Simulation summary

At the rev-vdW-DF2 level, the breakup of the adsorbed acetylacetonate complex Al(CH3CH(CH2)CH3)(acac) into the adsorbates Al(acac) and CH3CH(CH2)CH3 on aluminum/scandium-terminated Al3Sc(111) (acac: acetylacetonate) shows a d_TS(Al-C), breaking bond of 2.48 Å, a magnitude of the imaginary vibrational wavenumber at the saddle point, slab kept rigid of 108 1/cm, a Bader charge on the adsorbate in the transition state (net) of -0.92 e and a zero-point energy correction to the forward activation energy of -0.01 eV.

At the rev-vdW-DF2 level, the reaction Al(acac)(CH3)2* → Al(acac)(CH3)* + CH3* on Al/Ir-terminated IrAl(110) (acac: acetylacetonate) shows a d_TS(Al-C), breaking bond of 3.09 Å, a magnitude of the imaginary vibrational wavenumber at the saddle point, slab kept rigid of 138 1/cm, a Bader charge on the adsorbate in the transition state (net) of -0.93 e and a zero-point energy correction to the forward activation energy of -0.08 eV.

At the rev-vdW-DF2 level, the reaction Al(CH3CH(CH2)CH3)2(acac)* → Al(CH3CH(CH2)CH3)(acac)* + CH3CH(CH2)CH3* on Al-terminated θ-CuAl2(001) (acac: acetylacetonate) (remark: the saddle has no imaginary mode on a rigid slab) shows a d_TS(Al-C), breaking bond of 2.27 Å, a Bader charge on the adsorbate in the transition state (net) of -1.79 e and a zero-point energy correction to the forward activation energy of -0.03 eV.

According to rev-vdW-DF2, the reaction Al(CH3)2F* → Al(CH3)F* + CH3* on Al-terminated γ-TiAl(110) has a d_TS(Al-C), breaking bond of 2.62 Å, a magnitude of the imaginary vibrational wavenumber at the saddle point, slab kept rigid of 70 1/cm, a Bader charge on the adsorbate in the transition state (net) of -1.22 e and a zero-point energy correction to the forward activation energy of 0.00 eV.